- infinite-layer CaCuO2, Te substituting for Cu, 1 in 8: DFT (PBEsol) substitution energy E_sub 0.58 eV
- InGa3Se4, nanosheet: DFT (r2SCAN) (remark: doubtful) electron affinity 3.95 eV
- Ti4CoPd (P4/mmm): MACE-MPA-0 (machine-learned potential) (remark: doubtful: it relaxed to a cell whose proportions differ from the given one's by over 8%) C44 67.44 GPa, VRH Poisson's ratio 0.367, polycrystalline longitudinal sound velocity 5.824 km s⁻¹, S-wave velocity of the polycrystalline material 2.669 km s⁻¹, Debye temperature (elastic) 361.2 K
- Zr5CoSb3 (P63/mcm), Cu substituting for Co, 1 in 4: HSEsol D(E) averaged from about 0.4 eV below to about 0.4 eV above E_F 0.483 states/eV per atom
- CoAlSi (F-43m): vdW-DF3-opt1 D(E) averaged from about 0.4 eV below to about 0.4 eV above E_F 0.645 states/eV per atom
- Ge2Si7C (Imm2): hybrid DFT (HSE06) computed maximum gap around the Fermi energy 0.389 eV, computed electronic gap between occupied and empty levels 0.389 eV
- Nb2MoGe6 (C222), (001) surface, 13.4 Å film: OFR2 D(E) averaged from about 0.2 eV below to about 0.2 eV above E_F 0.588 states/eV per atom
- Hf4AuS8 (I-4m2), neutral Au antisite on the Hf site, 26-atom cell, from the pure elements: DFT (r2SCAN) defect formation enthalpy ΔH_f 4.90 eV
- NbMoSi(10-10) slab (P-62m), 17.9 Å film: DFT (r2SCAN) surface energy σ 2.83 J/m2
- Y4Se3S (Pm-3m), Bi substituting for Y (next to 6 Se), 1 in 16: DFT (r2SCAN) (remark: doubtful: the average over energy may be far from the value at the Fermi level itself, and can even change the other way) D(E) averaged from about 0.4 eV below to about 0.4 eV above E_F 0.462 states/eV per atom
- ZnCd4S2Te3 (Cm): HSE12 computed band gap 1.45 eV
- Pt2Se3Te (C2/m), Sb substituting for Pt (next to 5 Se and 1 Te), 1 in 12: rVV10 D(E) averaged from about 0.4 eV below to about 0.4 eV above E_F 0.338 states/eV per atom